Calculated properties

Crystal & System & Method & a$_{iso}$(¹⁷O) [MHz] & Uniaxial hyperfine constant b of the oxygen-17 nucleus (A∥ = a + 2b) [MHz] & ¹⁷O quadrupolar coupling constant C$_Q$ [MHz] & Voronoi spin population of the atom [electrons] \\
\hline
m-HfO$_2$ & C$_\text{O}$ center, charge +1, spin 1/2, on the O site with 3 Hf at a mean 2.08 Å, about C1 symmetry, nucleus: O with 1 C at 1.46 Å and 3 Hf at 2.20 to 2.22 Å, 1.46 Å from the atom with the most spin & PBEsol on HSE06 geometries & -5.18 & -11.6 & -6.95 & 0.073 \\